Calculated properties

GaAlBP3 in P3m1, neutral P vacancy (site 1 of 6), 48-atom cell | DFT (PBEsol) (remark: doubtful) | cell spin magnetic moment 0.500 μ_B | maximum local spin moment 0.150 μ_B
Pt$_{2}$BiSe$_{3}$ in R$\bar{3}$m, Sn substituting for Bi, 1 in every 4 substituted | DFT (r2SCAN) (remark: doubtful: it includes the strain energy of another functional's geometry) | substitutional energy -0.16 eV
NaMg$_{2}$AlS$_{4}$ (100) in I$\bar{4}$2m, 9.0 Å thin film | HISS | calculated electronic band gap 3.45 eV
RhCo$_{3}$ in Pm$\bar{3}$m | DFT (r2SCAN) | near-Fermi-level density of states (DOS, window half-width ≈ 0.4 eV) 0.801 states/eV per atom | spin polarization P close to the Fermi level -61.48 % | maximum local spin moment 2.091 μ_B
ScAlO3 perovskite in Pnma, C substituting for O (site 1 of 2), 4.17% C | DFT (PBEsol) | cell spin magnetic moment 2 μ_B | maximum local spin moment 0.981 μ_B
MgY$_{4}$Zn$_{2}$Al (10$\bar{1}$0) in R$\bar{3}$m, 4.4 Å thin film | DFT (PBEsol) | surface energy γ 1.22 J/m^2
NiCuF$_{6}$ (11$\bar{2}$0) in R$\bar{3}$, 12.2 Å thin film | DFT (r2SCAN) (remark: doubtful) | ⟨d$_{NN}$⟩ 1.804 Å | z$_{max}$ − z$_{min}$ of the slab's atomic positions 12.67 Å | shortest interatomic distance 1.715 Å
Fe2PtNi2 in P4mm, Al substituting for Ni (site 1 of 4), 12.5% Al | DFT (PBEsol) | near-Fermi-level density of states (DOS, window half-width ≈ 0.4 eV) 1.008 states/eV per atom | spin polarization P close to the Fermi level -36.82 % | cell spin magnetic moment 25.45 μ_B | maximum local spin moment 2.668 μ_B
ScInGaN$_{3}$ in P3m1 | hybrid DFT (HSE06) | calculated largest spacing between adjacent energy levels near the Fermi level 1.948 eV | calculated energy separation between the highest filled and lowest empty states 1.948 eV
LiAuS$_{2}$ (100) in C2/m, 6.7 Å thin film | AM05 | surface energy γ 0.22 J/m^2
Ti$_{5}$ZnSb$_{2}$ (101) in I4/mcm, 11.4 Å thin film | r2SCAN+SOC | WF 3.76 eV
Sc$_{2}$Mn$_{2}$Ga$_{2}$C in C2/m | MACE-MPA-0 (machine-learned potential) | wavenumber of the lowest-lying optical phonon at the Brillouin zone centre (negative if imaginary) 98.24 cm^-1